DFT results

Calculations on triclinic Pb1 S2 Se2 Sn7 Te4 in P1, #1 with r²SCAN yield an energy relative to the composition-weighted average of Pb4SSeTe2 and Sn4SSeTe2 in their C2/m forms of -5.109 meV per atom.